rev-vdW-DF2 gives Ru(Me-amd)(CO)2 adsorbed on Ru/Si-terminated CsCl-type RuSi(110) (Me-amd: N,N'-dimethylacetamidinate) a d(Ru–N) in the adsorbate of 2.14 angstrom, a longest intra-adsorbate Ru-C bond length of 2.00 angstrom and a longest intra-adsorbate C-O bond length of 1.18 angstrom.